Calculated properties

Compound; Space group; Theory; Shortest Cd–X distance (X any atom) [Å]
Cd4SeTe3; Cm; DFT (PBEsol); 2.664